Q: What does detailed balance with unit sticking on r2SCAN+rVV10//rev-vdW-DF2 give for AlH2Cl adsorbed on the Mo(110) surface (remark: the same calculation in rev-vdW-DF2 missed its lab check on binding energies; some starts fell apart, so it may be short-lived)?
A: The log10 of the desorption rate constant in s⁻¹ (200 °C) is -19.5, the log10 of the desorption rate constant in s⁻¹ (300 °C) is -13.3 and the log10 of the desorption rate constant in s⁻¹ (400 °C) is -8.9.